First-principles data

According to HSE06, FrScSe2 (space group P63/mmc) has a bulk modulus B_0 of 41 GPa.
According to PBEsol, Zr5W (space group C2/m) has a bulk modulus B_0 of 105 GPa.
According to PBEsol, Ti3Ga2 (space group R-3m) has a bulk modulus B_0 of 127 GPa.
According to PBEsol, monoclinic Ta3Ge5As (space group C2, monoclinic) has a bulk modulus B_0 of 163 GPa.